Simulation summary

a single Zn adatom at an A step (with a square microfacet) of Re(0001); r²SCAN+rVV10; E_step − E_terrace (adatom at the lower step edge): -0.742 eV